Calculated properties

crystal	theory	result
Ag(110) [Fm-3m]/MgGeO3(010) [C2/c] interface, fit 2	r2SCAN+rVV10	d_min (film–substrate) 2.37 Å; interface dipole barrier 0.222 eV
P-6m2 MoP(10-11) on Fm-3m Li2O(111), fit 2	r2SCAN+rVV10	d_min (film–substrate) 2.11 Å; interface dipole barrier 2.68 eV
P-62m TaN(10-10) on Fddd Ag2SeO4(001)	r2SCAN+rVV10	d_min (film–substrate) 2.04 Å
P63/mmc CuScO2(10-10) on Fd-3m Si(111), fit 2	r2SCAN+rVV10	d_min (film–substrate) 1.72 Å
MoP(10-10) [P-6m2]/WC(10-10) [P-6m2] interface	r2SCAN+rVV10	d_min (film–substrate) 1.83 Å
TaB(001) [Cmcm]/RbHoSe2(10-14) [R-3m] interface	r2SCAN+rVV10	d_min (film–substrate) 2.11 Å; interface dipole barrier 1.00 eV
Ag(111) [Fm-3m]/CdS(111)A [F-43m] interface, fit 3	r2SCAN+rVV10	d_min (film–substrate) 2.76 Å; interface dipole barrier 0.239 eV
Ag(110) [Fm-3m]/CdAs2(100) [I4_122] interface, fit 3	r2SCAN+rVV10	d_min (film–substrate) 2.53 Å; interface dipole barrier 0.509 eV